Task: estimate the WC result for CoCuAl3 [P3m1].
Answer: DOS near EF (about ±0.2 eV) 0.273 states/eV per atom

Task: estimate the PBE result for a (111) thin film of W (tungsten) (thickness ≈ 7 Å, Nb substituted for the outermost W) (remark: doubtful).
Answer: DOS near EF (about ±0.2 eV) 0.630 states/eV per atom

Q: What does PBE give for trigonal Pb3GeSn2 [P3m1, #156]?
A: The DOS near EF (about ±0.2 eV) is 0.223 states/eV per atom.

Task: estimate the r2SCAN result for the (010) surface of ZrTa2C3 [Pmmn] (9.1 Å film).
Answer: DOS near EF (about ±0.2 eV) 0.202 states/eV per atom